Calculated properties

Q: What does PET-OMAD-S (machine-learned potential) give for Ag2Ge3 in P63/mmc (remark: without LO-TO splitting)?
A: The highest zone-center phonon is 194 cm⁻¹.

Task: estimate the rev-vdW-DF2 result for RbLiSe in P4/nmm (+2.4% uniaxial strain along [100]) (remark: without LO-TO splitting).
Answer: highest zone-center phonon 361 cm⁻¹